{"formula": "WTiCSi", "sg": "No. 25", "xc": "DFT-PBE", "density of states within about 0.2 eV of the Fermi level [states/eV per atom]": 0.755, "mean Fermi velocity [10⁵ m/s]": 2.584}